Within PBE, Zn2SSe (space group P-4m2, tetragonal) ([001] axis strained by +2.4%, remaining dimensions unchanged) is found to have an ε(0) of 11.